Simulation summary

When an ordered monolayer of the alkyne C6H10 (R-C≡CH → RCC* + ½ H2, R = butyl) on bare Cu(100) substrate (3.94 molecules/nm², 1 per cell) is calculated with r2SCAN+rVV10 on rev-vdW-DF2 geometries (remark: not checked against measurements), the per-molecule reaction energy ΔEr (from the uncoated surface and gaseous reactant, ΔEr < 0 favorable) is -1.69 eV and the φ (uncoated substrate) is 4.69 eV.

When an ordered monolayer of the aminosilane C10H17NSi (O-H* + R-SiMe2(NMe2) → O-SiMe2R* + HNMe2, R = phenyl) on OH-terminated α-Al2O3(0001) with a bridging OH density of 15.3 nm⁻² (2.56 molecules/nm², 2 per cell) is calculated with rev-vdW-DF2 (remark: not checked against measurements), the per-molecule reaction energy ΔEr (from the uncoated surface and gaseous reactant, ΔEr < 0 favorable) is -0.36 eV and the energy change per unit area on reaction of the gas with the uncoated surface (negative if energy is released) is -0.9 eV/nm².

When an ordered monolayer of the thiol C4H10S (R-SH → RS* + ½ H2, R = butyl) on bare Mo(110) substrate (4.09 molecules/nm², 2 per cell) is calculated with rev-vdW-DF2 (remark: not checked against measurements), the per-molecule reaction energy ΔEr (from the uncoated surface and gaseous reactant, ΔEr < 0 favorable) is -2.75 eV, the energy change per unit area on reaction of the gas with the uncoated surface (negative if energy is released) is -11.2 eV/nm² and the φ (uncoated substrate) is 4.84 eV.